DFT results

- AlMn2Zr3 in P4/mmm: r²SCAN width of hyperbolic range 0.00 eV, mean interband ε2 from 800 to 2500 nm 43
- Au2K2Rb2O in Immm: r²SCAN hole mass (along a) 2.9 m_e
- CoLa6Cl10 in P-1: r²SCAN+rVV10 net magnetic moment 0.0 μB per atom
- C4H10Cu2I2N2 in C2/c: r²SCAN+rVV10 shifted to the HSE06 gap refractive index at 589 nm (along b) 1.89, refractive index at 589 nm (at 27° from c) 1.93, refractive index at 589 nm (at 41° from a) 1.98
- InY2SrO in P4/mmm: r²SCAN volume 23 Å³ per atom
- Co6CaAs4 in P-6m2: r²SCAN resistivity times mean free path along worst axis 77.8 ×10⁻¹⁶ Ω m²
- Al5V4 in I4/mmm: r²SCAN mean interband ε2 from 800 to 2500 nm 26
- Y4Mg3Ag in P4/mmm: r²SCAN mean Bader charge (Y) 1.15 e, mean Bader charge (Mg) -0.89 e, mean Bader charge (Ag) -1.93 e
- AcTl3Sb2Te6 in C2/m: r²SCAN+rVV10 band centre from the valence band top (filled shells, Te 5p) -2.04 eV
- IrY4Se2 in Cmcm: r²SCAN+rVV10 resistivity times mean free path along worst axis 54.5 ×10⁻¹⁶ Ω m², spin polarisation of current 23 %
- Heusler TiCo2Ge: r²SCAN volume 12 Å³ per atom
- CaInAlS4 in Cmcm: r²SCAN electron density of states mass 0.34 m_e, effective density of conduction states at 300 K 5e+18 per cm³, distance to the next conduction band 0.58 eV, hole mass 1.4 m_e, hole density of states mass 3.4 m_e, effective density of valence states at 300 K 1.6e+20 per cm³